{"compound": "GeSSe", "system": "2D sheet, with the lattice vectors of PtSSe", "method": "PBEsol", "remark": "doubtful", "VBM depth below vacuum [eV]": 6.37}